According to HSE06 on r²SCAN geometries, an O atom (bonded to 1 Ga and 2 Zn; 1.67 Å from the defect) at interstitial H (charge -1; as a hydroxyl; nearest metals Zn at 2.4 Å, Ga at 2.5 Å, Ga at 2.7 Å, Zn at 2.9 Å and Zn at 2.9 Å) in a-InGaZnO₄ (remark: such values missed their lab check; a learned potential made the glass; it may ionize in a larger cell; metals trap two of the electrons, and in HSE06 such forms are almost never as stable as charge +1) has a nuclear quadrupole coupling constant C_Q of ¹⁷O of 4.05 MHz.